Computed values

* Ba2SrSeO6 [Fm-3m], (210) surface: r2SCAN surface energy 1.01 J/m2